{"compound": "Ga4TeSe3", "space_group": "P2/m", "system": "sheet, 2 layers", "method": "PET-OMAD-S+D3(BJ) (machine-learned potential)", "cleaving energy [J/m2]": 0.46}
{"compound": "ordered In0.5Ga0.5P(100) surface", "space_group": "Pmn21, No. 31", "system": "8.0 Å film", "method": "PBE+D3(BJ)", "IP [eV]": 5.28}